anatase TiO2, Au atom occupying a Ti lattice site | HSE06 (remark: this charge state isn't settled) | distance between Au and its nearest neighbor O in the +3 charge state 1.95 Å | distance of the Au atom from the lattice site, charge +3 0.14 Å | distance between Au and its nearest neighbor O in the +1 charge state 1.96 Å | distance of the Au atom from the lattice site, charge +1 0.00 Å | distance between Au and its nearest neighbor O in the -1 charge state 1.93 Å | distance of the Au atom from the lattice site, charge -1 0.75 Å
baddeleyite-type HfO2, Au atom occupying a Hf lattice site | DD-RSH-CAM | distance between Au and its nearest neighbor O in the +1 charge state 1.93 Å | distance of the Au atom from the lattice site, charge +1 0.29 Å | distance between Au and its nearest neighbor O in the -1 charge state 1.93 Å | distance of the Au atom from the lattice site, charge -1 0.80 Å | distance between Au and its nearest neighbor O in the -2 charge state 2.04 Å | distance of the Au atom from the lattice site, charge -2 0.67 Å